Simulation summary

Zn2Ni2O3(O2) (space group R-3m)
functional: r²SCAN+U
maximum magnetic moment on an individual atom: 1.68 μB
saturation magnetisation μ_0M_s: 0.00 T
E(lowest non-FM order) − E(FM): -52 meV per magnetic atom

BiCoGaO6 (space group P21)
functional: r²SCAN+U+rVV10
cell volume per atom: 12.8 Å^3/atom

monoclinic Fe4Ge3 (space group C2/m, #12)
functional: r²SCAN
density: 7.83 g/cm^3
energy relative to competing phases: 140 meV per atom
crystal binding energy relative to isolated atoms: 4.25 eV atom⁻¹
total density of states (TDOS) at E_F: 0.37 per eV per atom

CuMn(CO3)2 (space group P-1)
functional: r²SCAN+U
K_0: 109 GPa

tetragonal LuScCr4Si4 (space group P4/mmm, #123)
functional: PBEsol
maximum magnetic moment on an individual atom: 1.45 μB
saturation magnetisation μ_0M_s: 0.00 T
absolute DOS spin polarization at E_F: 0.00 %
E(lowest non-FM order) − E(FM): -64 meV per magnetic atom

rhombohedral TiMnCo4Ge2 (space group R-3m, #166)
functional: r²SCAN
K_0: 204 GPa

LaScGe2 (space group Pnma), no spin
functional: r²SCAN
density: 5.85 g/cm^3
crystal binding energy relative to isolated atoms: 4.80 eV atom⁻¹
total density of states (TDOS) at E_F: 0.574 per eV per atom

rhombohedral LuAl3C3 (space group R-3, #148)
functional: HSE06
cell volume per atom: 12.8 Å^3/atom

orthorhombic Ni3VO5 (space group Pca21, #29)
functional: r²SCAN+U
maximum magnetic moment on an individual atom: 1.69 μB
saturation magnetisation μ_0M_s: 0.00 T
E(lowest non-FM order) − E(FM): -51 meV per magnetic atom

monoclinic BiScTe3 (space group P2/c, #13)
functional: r²SCAN+rVV10
heat of formation: -0.83 eV atom⁻¹

tetragonal NaMn2NS (space group P4mm, #99)
functional: HSE06
computed electronic band gap: 1.57 eV

triclinic Ho2Te5O13 (space group P-1, #2)
functional: r²SCAN+rVV10
G: 34 GPa
elastic modulus (E): 83 GPa

orthorhombic SrCu3O4 (space group Cmmm, #65)
functional: r²SCAN+U
net spin moment: 0.00 μB per atom

cubic La12Ni6Au (space group Im-3, #204)
functional: r²SCAN
cell volume per atom: 27.1 Å^3/atom

rhombohedral Zr3NbSe8 (space group R-3m, #166), (0001)-oriented surface
functional: r²SCAN+rVV10
surface energy γ: 0.15 J/m^2

MnRu2Se5 (space group Cmc21)
functional: r²SCAN+rVV10
maximum magnetic moment on an individual atom: 4.15 μB
saturation magnetisation μ_0M_s: 0.00 T
absolute DOS spin polarization at E_F: 0.00 %
E(lowest non-FM order) − E(FM): -217 meV per magnetic atom

monoclinic TiIrO4 (space group P21/c, #14)
functional: r²SCAN
heat of formation: -2.12 eV atom⁻¹

Cs2NiO3 (space group Cmcm)
functional: r²SCAN
computed minimum vertical gap between the valence and conduction bands: 0.25 eV

monoclinic In2Ge2S3 (space group Cm, #8)
functional: r²SCAN+rVV10
density: 4.45 g/cm^3
crystal binding energy relative to isolated atoms: 3.44 eV atom⁻¹

orthorhombic Ni3HfO5 (space group Cmcm, #63)
functional: r²SCAN+U
heat of formation: -2.04 eV atom⁻¹

Mn3TaN4 (space group P-43m)
functional: r²SCAN
net spin moment: 0.50 μB per atom

HfRu5Cu2 (space group P-6m2)
functional: r²SCAN
density: 12.01 g/cm^3
energy relative to competing phases: 222 meV per atom
crystal binding energy relative to isolated atoms: 5.70 eV atom⁻¹
total density of states (TDOS) at E_F: 0.83 per eV per atom

monoclinic Zn3In4Te9 (space group C2, #5)
functional: HSE06
computed electronic band gap: 1.64 eV

CaBr2F8 (space group I422)
functional: r²SCAN+rVV10
net spin moment: 0.00 μB per atom